WTiO₄ (space group Cmmm), +2% isotropic strain within the (010) plane | TPSS | density of states within about 0.2 eV of the Fermi energy 0.640 states/eV per atom
BeZnS₂ (space group R3m), (0001) biaxial strain, ε_∥ = +3%, ε_⊥ = 0 | DFT (PBEsol) (remark: without LO-TO splitting) | highest Γ-point phonon frequency 552 1/cm